First-principles data

When a surface Mo atom (bonded to 10 Mo, and to O and C of the adsorbate; level with the adsorbate-free surface's top heavy atom; one of 2 alike) beside intact adsorbed RuCpEt(CO)2 on bare Mo(110) (coverage 0.89 per nm²) is calculated with PBEsol ΔSCF on r2SCAN+rVV10 geometries (remark: its lab check passed, but had no case like this), the Mo 3d5/2 core-level binding energy relative to EF (calibrated against one experimental peak) is 227.79 eV and the binding energy offset of the molybdenum 3d5/2 photoemission peak from the substrate's own peak is -0.10 eV.